Computed values

crystal	space group	system	theory	remark	result
monoclinic HfO2	P21/c	Lu on Hf's site next to Si on Hf's site, in its lowest form at each charge	DD-r2SCAN	not checked against measurements	lowest principal value of the elastic dipole (positive if it expands the crystal) (charge -1, Fermi level at the valence band top) -10.0 eV; middle principal value of the elastic dipole (positive if it expands the crystal) (charge -1, Fermi level at the valence band top) 10.4 eV; highest principal value of the elastic dipole (positive if it expands the crystal) (charge -1, Fermi level at the valence band top) 14.5 eV
GaN	-	As_N–Mn_Ga, lowest formation energy configuration for each q	HSE06	not checked against measurements	lowest principal value of the elastic dipole (positive if it expands the crystal) (charge 0) 13.0 eV; middle principal value of the elastic dipole (positive if it expands the crystal) (charge 0) 25.1 eV; highest principal value of the elastic dipole (positive if it expands the crystal) (charge 0) 25.1 eV
ZrHfO4	Pc, #7	Mg_Hf–Ta_Hf, atomically ordered alloy, global-minimum geometry for each charge state q	r²SCAN	the supercell may bias an open shell's anisotropy; not checked against measurements	lowest principal value of the elastic dipole (positive if it expands the crystal) (charge 0) -5.1 eV; middle principal value of the elastic dipole (positive if it expands the crystal) (charge 0) -3.6 eV; highest principal value of the elastic dipole (positive if it expands the crystal) (charge 0) -0.7 eV
alpha-quartz SiO2	-	Al_Si–F_O, lowest formation energy configuration for each q	DD-r2SCAN	the pair may not be bound; not checked against measurements	lowest principal value of the elastic dipole (positive if it expands the crystal) (charge -2, Fermi level at the valence band top) -2.7 eV; middle principal value of the elastic dipole (positive if it expands the crystal) (charge -2, Fermi level at the valence band top) 3.9 eV; highest principal value of the elastic dipole (positive if it expands the crystal) (charge -2, Fermi level at the valence band top) 6.5 eV
corundum (Al2O3)	-	Cl_O–Si_Al, lowest formation energy configuration for each q	HSE06	the supercell may bias an open shell's anisotropy; not checked against measurements	lowest principal value of the elastic dipole (positive if it expands the crystal) (charge -1, Fermi level at the valence band top) 22.4 eV; middle principal value of the elastic dipole (positive if it expands the crystal) (charge -1, Fermi level at the valence band top) 37.9 eV; highest principal value of the elastic dipole (positive if it expands the crystal) (charge -1, Fermi level at the valence band top) 49.6 eV
cubic In2O3	-	C_O–W_In, lowest formation energy configuration for each q	DD-r2SCAN	not checked against measurements	lowest principal value of the elastic dipole (positive if it expands the crystal) (charge +3, Fermi level at the valence band top) 0.5 eV; middle principal value of the elastic dipole (positive if it expands the crystal) (charge +3, Fermi level at the valence band top) 5.5 eV; highest principal value of the elastic dipole (positive if it expands the crystal) (charge +3, Fermi level at the valence band top) 8.0 eV
ZrSiO4	I4_1/amd, #141	Pd_i, most stable configuration on the diffusion path	PBEsol	a rival form or path lies close; not checked against measurements	lowest principal value of the elastic dipole (positive if it expands the crystal) (charge 0) 11.7 eV; middle principal value of the elastic dipole (positive if it expands the crystal) (charge 0) 13.0 eV; highest principal value of the elastic dipole (positive if it expands the crystal) (charge 0) 16.1 eV
BN	F-43m	Si on B's site next to a vacancy of B, in its lowest form at each charge	r²SCAN	not checked against measurements	lowest principal value of the elastic dipole (positive if it expands the crystal) (charge -1, Fermi level at the valence band top) 12.8 eV; middle principal value of the elastic dipole (positive if it expands the crystal) (charge -1, Fermi level at the valence band top) 22.9 eV; highest principal value of the elastic dipole (positive if it expands the crystal) (charge -1, Fermi level at the valence band top) 24.0 eV
4H-SiC	P6_3mc, #186	Si_C–F_i, lowest formation energy configuration for each q	HSE06	not checked against measurements	lowest principal value of the elastic dipole (positive if it expands the crystal) (charge -1, Fermi level at the valence band top) 30.9 eV; middle principal value of the elastic dipole (positive if it expands the crystal) (charge -1, Fermi level at the valence band top) 32.8 eV; highest principal value of the elastic dipole (positive if it expands the crystal) (charge -1, Fermi level at the valence band top) 39.1 eV
zircon-type HfSiO4	-	Sb_i, most stable configuration on the diffusion path	PBEsol	a rival form or path lies close; not checked against measurements	lowest principal value of the elastic dipole (positive if it expands the crystal) (charge -1, Fermi level at the valence band top) 10.0 eV; middle principal value of the elastic dipole (positive if it expands the crystal) (charge -1, Fermi level at the valence band top) 29.7 eV; highest principal value of the elastic dipole (positive if it expands the crystal) (charge -1, Fermi level at the valence band top) 50.2 eV
tetragonal GeO2	-	Cr_Ge, lowest formation energy configuration for each q	r²SCAN	the supercell may bias an open shell's anisotropy; not checked against measurements	lowest principal value of the elastic dipole (positive if it expands the crystal) (charge 0) 0.2 eV; middle principal value of the elastic dipole (positive if it expands the crystal) (charge 0) 0.2 eV; highest principal value of the elastic dipole (positive if it expands the crystal) (charge 0) 2.7 eV
cubic Y2O3	Ia-3, #206	F_O–Zr_Y, lowest formation energy configuration for each q	DD-r2SCAN	the supercell may bias an open shell's anisotropy; not checked against measurements	lowest principal value of the elastic dipole (positive if it expands the crystal) (charge -1, Fermi level at the valence band top) 0.4 eV; middle principal value of the elastic dipole (positive if it expands the crystal) (charge -1, Fermi level at the valence band top) 2.9 eV; highest principal value of the elastic dipole (positive if it expands the crystal) (charge -1, Fermi level at the valence band top) 7.1 eV
diamond-cubic Ge	Fd-3m	Ag on Ge's site, in its lowest form at each charge	r²SCAN	the spin is unsure	lowest principal value of the elastic dipole (positive if it expands the crystal) (charge +1, Fermi level at the valence band top) -1.3 eV; middle principal value of the elastic dipole (positive if it expands the crystal) (charge +1, Fermi level at the valence band top) -1.3 eV; highest principal value of the elastic dipole (positive if it expands the crystal) (charge +1, Fermi level at the valence band top) 10.1 eV
Si	-	Au_Si–Ga_Si, lowest formation energy configuration for each q	HSE06	-	lowest principal value of the elastic dipole (positive if it expands the crystal) (charge +1, Fermi level at the valence band top) 0.7 eV; middle principal value of the elastic dipole (positive if it expands the crystal) (charge +1, Fermi level at the valence band top) 2.1 eV; highest principal value of the elastic dipole (positive if it expands the crystal) (charge +1, Fermi level at the valence band top) 10.3 eV
diamond (C)	-	As_i, most stable configuration on the diffusion path	r²SCAN	a rival form or path lies close; this method missed its lab check	lowest principal value of the elastic dipole (positive if it expands the crystal) (charge -1, Fermi level at the valence band top) 41.8 eV; middle principal value of the elastic dipole (positive if it expands the crystal) (charge -1, Fermi level at the valence band top) 54.2 eV; highest principal value of the elastic dipole (positive if it expands the crystal) (charge -1, Fermi level at the valence band top) 96.3 eV
MgO	Fm-3m	N on O's site next to Na on Mg's site, in its lowest form at each charge	r²SCAN	the supercell may bias an open shell's anisotropy; not checked against measurements	lowest principal value of the elastic dipole (positive if it expands the crystal) (charge +3, Fermi level at the valence band top) 19.1 eV; middle principal value of the elastic dipole (positive if it expands the crystal) (charge +3, Fermi level at the valence band top) 25.0 eV; highest principal value of the elastic dipole (positive if it expands the crystal) (charge +3, Fermi level at the valence band top) 34.5 eV
rutile SnO2	P4_2/mnm, #136	Ir_Sn, lowest formation energy configuration for each q	HSE06	the supercell may bias an open shell's anisotropy; not checked against measurements	lowest principal value of the elastic dipole (positive if it expands the crystal) (charge 0) -6.3 eV; middle principal value of the elastic dipole (positive if it expands the crystal) (charge 0) -4.9 eV; highest principal value of the elastic dipole (positive if it expands the crystal) (charge 0) -3.6 eV
cuprite Cu2O	-	Cl_O–V_Cu, lowest formation energy configuration for each q	DD-r2SCAN	the supercell may bias an open shell's anisotropy; not checked against measurements	lowest principal value of the elastic dipole (positive if it expands the crystal) (charge -1, Fermi level at the valence band top) -6.0 eV; middle principal value of the elastic dipole (positive if it expands the crystal) (charge -1, Fermi level at the valence band top) -6.0 eV; highest principal value of the elastic dipole (positive if it expands the crystal) (charge -1, Fermi level at the valence band top) -3.4 eV
zinc-blende GaAs	F-43m	As on Ga's site next to Cu on Ga's site, in its lowest form at each charge	HSE06	-	lowest principal value of the elastic dipole (positive if it expands the crystal) (charge 0) -0.9 eV; middle principal value of the elastic dipole (positive if it expands the crystal) (charge 0) -0.8 eV; highest principal value of the elastic dipole (positive if it expands the crystal) (charge 0) -0.7 eV
monoclinic ZrO2	P2_1/c, #14	Ge_i, most stable configuration on the diffusion path	r²SCAN	a rival form or path lies close; not checked against measurements	lowest principal value of the elastic dipole (positive if it expands the crystal) (charge 0) 8.1 eV; middle principal value of the elastic dipole (positive if it expands the crystal) (charge 0) 17.8 eV; highest principal value of the elastic dipole (positive if it expands the crystal) (charge 0) 24.4 eV
Si2N2O	Cmc21	Al on Si's site next to P on Si's site, in its lowest form at each charge	HSE06	the pair may not be bound; not checked against measurements	lowest principal value of the elastic dipole (positive if it expands the crystal) (charge -2, Fermi level at the valence band top) 6.5 eV; middle principal value of the elastic dipole (positive if it expands the crystal) (charge -2, Fermi level at the valence band top) 15.4 eV; highest principal value of the elastic dipole (positive if it expands the crystal) (charge -2, Fermi level at the valence band top) 20.8 eV
β-Ga2O3	C2/m	In on Ga's site next to interstitial Ga, in its lowest form at each charge	r²SCAN	not checked against measurements	lowest principal value of the elastic dipole (positive if it expands the crystal) (charge +3, Fermi level at the valence band top) 15.3 eV; middle principal value of the elastic dipole (positive if it expands the crystal) (charge +3, Fermi level at the valence band top) 19.8 eV; highest principal value of the elastic dipole (positive if it expands the crystal) (charge +3, Fermi level at the valence band top) 29.3 eV
Pt	-	Mo_Pt–V_Pt, most stable configuration on the diffusion path	PBEsol	this method missed its lab check	lowest principal value of the elastic dipole (positive if it expands the crystal) -13.2 eV; middle principal value of the elastic dipole (positive if it expands the crystal) -12.4 eV; highest principal value of the elastic dipole (positive if it expands the crystal) -12.4 eV
wurtzite AlN	P63mc	S on N's site next to Ti on Al's site, in its lowest form at each charge	r²SCAN	not checked against measurements	lowest principal value of the elastic dipole (positive if it expands the crystal) (charge +1, Fermi level at the valence band top) 19.4 eV; middle principal value of the elastic dipole (positive if it expands the crystal) (charge +1, Fermi level at the valence band top) 21.4 eV; highest principal value of the elastic dipole (positive if it expands the crystal) (charge +1, Fermi level at the valence band top) 21.8 eV
ZnTe	-	P_Te–V_Zn, lowest formation energy configuration for each q	DD-r2SCAN	not checked against measurements	lowest principal value of the elastic dipole (positive if it expands the crystal) (charge -1, Fermi level at the valence band top) -8.2 eV; middle principal value of the elastic dipole (positive if it expands the crystal) (charge -1, Fermi level at the valence band top) -3.6 eV; highest principal value of the elastic dipole (positive if it expands the crystal) (charge -1, Fermi level at the valence band top) 0.1 eV
zinc-blende ZnS	F-43m	interstitial N, in the lowest form on its migration path	r²SCAN	a rival form or path lies close; not checked against measurements	lowest principal value of the elastic dipole (positive if it expands the crystal) (charge -1, Fermi level at the valence band top) 2.3 eV; middle principal value of the elastic dipole (positive if it expands the crystal) (charge -1, Fermi level at the valence band top) 4.9 eV; highest principal value of the elastic dipole (positive if it expands the crystal) (charge -1, Fermi level at the valence band top) 9.5 eV
wurtzite ZnO	P63mc	Pt on Zn's site, in its lowest form at each charge	r²SCAN	the spin is unsure; not checked against measurements	lowest principal value of the elastic dipole (positive if it expands the crystal) (charge +2, Fermi level at the valence band top) 8.2 eV; middle principal value of the elastic dipole (positive if it expands the crystal) (charge +2, Fermi level at the valence band top) 15.0 eV; highest principal value of the elastic dipole (positive if it expands the crystal) (charge +2, Fermi level at the valence band top) 15.0 eV